Simulation summary

r2SCAN+rVV10 gives a Br atom (bonded to 3 Cu of the surface; one of 2 alike) of reacted GeBr4 (split into Br2Ge (on Cu) and 2 × Br (on Cu)) on Cu(111) (clean surface) (coverage 1.14 × 10¹⁴ cm⁻²) (remark: other products may be lower) a shortest bond length Br-Cu (to the surface) of 2.49 Å, a longest bond length Br-Cu (to the surface) of 2.52 Å and a height above the adsorbate-free surface's top heavy atom of 2.0 Å.